Calculated properties

Compound	Case	Method	Calculated thin-slab Eg including surface states prior to reaction [eV]	Vacuum-aligned highest occupied eigenvalue of the initial slab [eV]	Vacuum-aligned lowest empty level of the slab before the surface reaction [eV]	Calculated E_LUMO − E_HOMO of the thin slab after the step (surface states counted, any volatile product removed) [eV]	Post-reaction HOMO level of the slab relative to E_vac (any gaseous by-product removed) [eV]	Vacuum-referenced LUMO level of the slab after the step and desorption of any gaseous product [eV]
(101) surface of α-cristobalite SiO2 with 4.9 Q³ silanols per nm²	reaction O-Si(SiCl3)Cl2* + Me2NNH2 → O-Si(SiCl3)Cl(NHNMe2)* + HCl (co-reactant's ligand exchange; following O-H* + Si2Cl6 → O-Si(SiCl3)Cl2* + HCl; the grafted Si is bonded to one O of the surface; SiCl3 = trichlorosilyl), A_cell = 1.63 nm²	HSE06-D3(BJ)//r2SCAN+rVV10	6.80	-8.32	-1.52	5.71	-6.96	-1.25